{"formula": "NaBa2RuO6", "case": "(110)-cut slab, roughly 12 Å in thickness, outermost O sites occupied by C", "xc": "HSE", "largest on-site spin moment [μ_B]": 1.168}
{"formula": "W2MoS5Te", "sg": "P3m1, no. 156", "case": "As substituting for S (site 2 of 5), 1 of 20 replaced", "xc": "r2SCAN+D3(BJ)", "calculated maximum gap around the Fermi energy [eV]": 0.315, "calculated occupied-unoccupied gap [eV]": 0.000}
{"formula": "Y2C3N6", "sg": "P-1, no. 2", "case": "Pd substituting for Y, 1 of 6 replaced", "xc": "r²SCAN", "cell parameter a [angstrom]": 3.727, "lattice constant b [angstrom]": 5.232, "unit-cell parameter c [angstrom]": 7.426, "average nearest-neighbor distance at the 7-coordinate dopant site [angstrom]": 2.348, "volume change per atom [%]": -1.083}
{"formula": "NbWMo2Si2Ge6", "sg": "Imm2, no. 44", "xc": "SevenNet-l3i5 (machine-learned potential)", "formation energy from the elements [eV per atom]": -0.17}
{"formula": "stannite-type Cu2CdSnSe4", "case": "Ni substituting for Sn, 1 of 4 replaced", "xc": "PBEsol+DMFT", "largest lasting magnetic moment of any d shell in the paramagnetic regime [μ_B]": 0.357, "highest instantaneous on-site magnetic moment of the d electrons [μ_B]": 1.015}
{"formula": "Pb5CdS6", "sg": "C2/m, no. 12", "case": "(010) surface, 18.5 Å thick film", "xc": "HSE", "calculated Eg^dir [eV]": 1.218}
{"formula": "LaScSe2", "case": "(11-20) film, about 12 Å thick (on the ordered crystal's own axes), with Y for the outermost La", "xc": "HSE", "calculated band gap [eV]": 0.00}
{"formula": "La2Lu4IrTe2", "sg": "Amm2, no. 38", "xc": "MACE-MPA-0 (machine-learned potential)", "Hill-averaged shear modulus GH [GPa]": 24.20, "Young's modulus (Voigt–Reuss–Hill average) [GPa]": 64.03, "highest zone-center phonon frequency of the computed cell [cm^-1]": 128.4, "νH": 0.323, "aggregate compressional wave velocity VP [km s⁻¹]": 3.124, "polycrystalline transverse sound velocity [km s⁻¹]": 1.598}
{"formula": "SrBeAsH", "sg": "P4/nmm, no. 129", "case": "neutral As-on-Be antisite, 32-atom supercell, elemental reference states", "xc": "HSE", "remark": "doubtful: it includes the strain energy of another functional's geometry", "formation energy E_f [eV]": 3.46}
{"formula": "Cs2K2OsO4", "sg": "C2/m", "case": "(010) surface, 6.4 Å film", "xc": "HSE", "electron affinity [eV]": 0.93}
{"formula": "ZnO", "sg": "Pnma, no. 62", "case": "(100) surface, 19.8 Å thick film", "xc": "GGA-PBEsol", "ionization energy [eV]": 5.97, "experimental value": "ZnO (P63mc): ionisation energy = 7.82 eV (photoemission threshold)"}
{"formula": "Dy2Pd2Cd", "sg": "P4/mbm", "xc": "GGA-PBEsol", "average volume per atom [Å^3/atom]": 21.5}
{"formula": "FeAg2CuO4", "sg": "P2/m, no. 10", "case": "neutral O self-interstitial, 32-atom supercell, elemental reference states", "xc": "N12", "remark": "doubtful: it includes the strain energy of another functional's geometry", "formation energy E_f [eV]": 2.89}
{"formula": "Y2RuNi", "sg": "Fm-3m, no. 225", "xc": "HSE", "remark": "doubtful: it includes the strain energy of another functional's geometry", "formation energy from the elements [eV per atom]": -0.43}
{"formula": "Cu2SiSe3", "sg": "Imm2, no. 44", "xc": "HSE", "remark": "doubtful", "calculated band gap [eV]": 0.52}
{"formula": "Al3GaNPAs2", "sg": "Cm, no. 8", "xc": "r²SCAN", "crystallographic density Dx [g cm⁻³]": 3.883, "mean NN distance [angstrom]": 2.133, "cell parameter a [angstrom]": 7.510, "lattice constant b [angstrom]": 7.499, "unit-cell parameter c [angstrom]": 6.448, "β angle of the conventional unit cell [degrees]": 125.5}
{"formula": "Zr2Pd4ZnAl", "sg": "P-3m1, no. 164", "case": "Co substituting for Pd (next to 4 Pd, 3 Zn and 4 Zr), 1 of 16 replaced", "xc": "GGA-PBEsol", "N(E) within ~0.4 eV of EF [states/eV per atom]": 0.579}
{"formula": "Bi3SbAsSe2", "sg": "P-1, no. 2", "xc": "WC", "N(E) within ~0.4 eV of EF [states/eV per atom]": 0.330}
{"formula": "TiMo3Al12", "sg": "Cm, no. 8", "xc": "r²SCAN", "cell parameter a [angstrom]": 16.54, "lattice constant b [angstrom]": 3.585, "unit-cell parameter c [angstrom]": 8.401}
{"formula": "GaAlAsSb", "sg": "Pmm2", "xc": "MACE-MPA-0 (machine-learned potential)", "formation energy from the elements [eV per atom]": -0.28}
{"formula": "MgAg2TeSe4", "sg": "Imma, no. 74", "case": "(110) surface, 13.9 Å thick film", "xc": "v2-sregTM", "N(E) within ~0.2 eV of EF [states/eV per atom]": 0.378}
{"formula": "Mo8Ru", "sg": "I4/mmm, no. 139", "case": "(110) surface, 19.8 Å thick film", "xc": "WC", "N(E) within ~0.2 eV of EF [states/eV per atom]": 1.040}
{"formula": "Ca2PN3", "sg": "Cmce, no. 64", "xc": "r2SCAN+D3(BJ)", "calculated band gap [eV]": 3.14}
{"formula": "Ti2MnFe", "sg": "Fm-3m", "case": "neutral Fe-on-Mn antisite, 32-atom cell", "xc": "r²SCAN", "mean radial displacement of the defect's first coordination shell (positive outward) [angstrom]": -0.003, "max. displacement of host atoms [angstrom]": 0.003}
{"formula": "Ti3Au4Al", "sg": "I4/mmm, no. 139", "case": "(100) surface, 8.8 Å thick film", "xc": "GGA-PBEsol", "magnetic moment [Bohr magnetons per atom]": 0.24}
{"formula": "HfNb2Si2", "sg": "P4/mbm", "case": "(100) surface, 3.4 Å film", "xc": "GGA-PBEsol", "vacuum work function [eV]": 4.29}
{"formula": "La2Rh4GaSn3", "sg": "C222, no. 21", "case": "As substituting for Sn (4-fold site), 1 of 9 replaced", "xc": "HSE", "N(E) within ~0.4 eV of EF [states/eV per atom]": 0.491}
{"formula": "Pd6NiIn5", "sg": "Immm, no. 71", "xc": "HSE", "N(E) within ~0.4 eV of EF [states/eV per atom]": 0.365}
{"formula": "BaRh2F12", "sg": "P-1", "case": "O substituting for F (site 2 of 6), 1 in 24", "xc": "r2SCAN+D3(BJ)", "calculated maximum gap around the Fermi energy [eV]": 1.047, "calculated occupied-unoccupied gap [eV]": 0.268}
{"formula": "PdV2Te6", "sg": "C2/m, no. 12", "xc": "rVV10", "N(E) within ~0.2 eV of EF [states/eV per atom]": 0.719, "degree of spin polarisation around EF [%]": 29.70, "Hill-averaged shear modulus GH [GPa]": 16.55, "Young's modulus (Voigt–Reuss–Hill average) [GPa]": 42.25, "largest on-site spin moment [μ_B]": 1.285, "νH": 0.276}
{"formula": "PtPdSi2", "sg": "P2_1/m, no. 11", "case": "neutral Si vacancy (site 2 of 2), 32-atom supercell, elemental reference states", "xc": "GGA-PBEsol", "formation energy E_f [eV]": 1.09}
{"formula": "YScZn6", "sg": "P4/mmm, no. 123", "case": "neutral Zn vacancy (next to 2 Sc, 4 Y and 8 Zn), 32-atom supercell, elemental reference states", "xc": "HSE", "remark": "doubtful: it includes the strain energy of another functional's geometry", "formation energy E_f [eV]": 1.89}